Simulation summary

Ba3MgGe2 in Ibam, (010) surface, 7.7 Å film
functional: HSE12+SOC
remark: doubtful: it includes the strain energy of another functional's geometry
surface energy: 0.41 J/m2

RuSbAs in P2_1/c, (110) face, 12.4 Å film
functional: PBEsol
surface energy: 1.66 J/m2

SrNi2Ge in R-3m, (11-20) surface, 4.1 Å film
functional: PBEsol
surface energy: 1.25 J/m2

Ir5Rh4 in I4/mmm, (100) face, 4.0 Å film
functional: HISS
remark: doubtful: it includes the strain energy of another functional's geometry
surface energy: 2.76 J/m2

γ-copper(I) iodide in F-43m, (110) face, 8.4 Å film
functional: PET-MAD-S 1.6 (machine-learned potential)
surface energy: 0.16 J/m2

Y3Ru2Ge4 in C2/m, (010) face, 6.4 Å film
functional: PBEsol
surface energy: 1.65 J/m2

Hf2NiC in Cmcm, (110) face, 9.8 Å film
functional: PET-OMat-S (machine-learned potential)
surface energy: 2.30 J/m2

MgSnN2 in I-42d, (110) surface, 5.1 Å film
functional: HSE06
surface energy: 1.81 J/m2